compound, space group, case, experiment, theory, remark, surface energy per unit area [J/m²]
fluorite-type barium fluoride, -, "(111) surface, 10.9 Å thin film", "surface energy 0.28 J/m² (single crystal, (111) face, low temperature, cleavage)", SevenNet-0 (machine-learned potential), -, 0.30
AlLaH₆, "R3̄m, no. 166", "(112̄0) surface, 12.9 Å thin film", -, PET-OMAD-S (machine-learned potential), -, 0.24
MoTiC2, P-6m2, "(11-20) surface, 3.6 Å film", -, r2SCAN, -, 2.20
NiPtSi₂, "Pmn2₁, no. 31", "(100) surface, 7.0 Å thin film", -, PBE, -, 1.56
NiAl2, Immm, "(001) surface, 16.0 Å film", -, PBE, -, 1.60
orthorhombic Bi2Se3, Pnma, "(100) surface, 5.8 Å film", -, PBE+D3(BJ), doubtful: it includes the strain energy of another functional's geometry, 0.27
Ni2In3, P-3m1, "(10-10) surface, 11.5 Å film", -, MACE-MPA-0 (machine-learned potential), -, 1.05
C40 TaSi2, P6422, "(0001) surface, 10.9 Å film", -, PBEsol, -, 2.62